Q: What does PBEsol give for Al3PAs2 in P3m1 (+2.4% biaxial strain in the (0001) plane)?
A: The energy difference ΔE with respect to the unstrained lattice is 12.65 meV/atom and the mean in-plane normal stress in the tension-positive convention is 3.728 GPa.

Q: What does LDA give for Li2TlAsTe4 in #121 (remark: doubtful: it relaxed to a cell whose proportions differ from the given one's by over 8%)?
A: The min. optical phonon freq. at Γ (imag. as negative) is 12.46 cm^-1.

Task: estimate the MACE-MPA-0 (machine-learned potential) result for Ta2MoCN2 in #6 (remark: doubtful: it relaxed to a cell whose proportions differ from the given one's by over 8%).
Answer: ΔEf -0.5 eV atom⁻¹

Q: What does LDA give for RuCo5 in #65?
A: The total magnetic moment per atom is 1.1 μB/atom.